With harmonic transition-state theory on optB88-vdW//rev-vdW-DF2, we obtain for H₂O₂* dissociation to 2 OH* on Mo(110) pre-covered with 8.9 Cl atoms/nm² (cell cross-section 1.12 nm^2) (remark: the same calculation in rev-vdW-DF2 missed its lab check on clean surfaces' barriers; the barrier may be too high, as the path starts above the reactants' lowest state; the layer rearranges into a higher form than its reference, and a lower one may exist; the saddle is mainly another motion than the bond's breaking) a log10 γ (reaction probability per gas-phase collision with the surface, no blocking by the layer, 300 °C) of -9.6.
With harmonic transition-state theory on RPBE//rev-vdW-DF2, we obtain for the loss of one H atom from adsorbed N₂H₄ to the Ru(101̄5) surface, leaving NH₂NH* and H*, at an oxygen precoverage of 8.9 atoms per nm² (cell cross-section 1.35 nm^2) (remark: the layer rearranges into a higher form than its reference, and a lower one may exist; the search may have missed a lower arrangement of the layer; any barrier to entering the layer is left out) a log10 γ (reaction probability per gas-phase collision with the surface, no blocking by the layer, 300 °C) of -6.2.
With harmonic transition-state theory on r2SCAN+rVV10//rev-vdW-DF2, we obtain for the reaction CH3CH2OH* → CH3CH2O* + H* on Rh(111) precovered with 2.5 Me-amd per nm² (1.57 nm² cell, Me-amd: N,N'-dimethylacetamidinate) (remark: the same calculation in rev-vdW-DF2 missed its lab check on clean surfaces' barriers; any barrier to entering the layer is left out; the slab's lower magnetic state isn't used) a log10 γ (reaction probability per gas-phase collision with the surface, no blocking by the layer, 300 °C) of -0.7.
Calculations on the reaction Ir(EtCp)(cod)* → Ir(cyclo[CCH2CH2CHCHCH2CH2CH])(EtCp)* + H* on Ir(211) precovered with 7.7 NH per nm² (1.82 nm² cell, cod: 1,5-cyclooctadiene) with harmonic transition-state theory on rev-vdW-DF2 (remark: this method missed its lab check on clean surfaces' barriers; any barrier to entering the layer is left out; may be too fast, as any rise to the separated fragments isn't counted) yield a log10 γ (reaction probability per gas-phase collision with the surface, no blocking by the layer, 300 °C) of -3.7.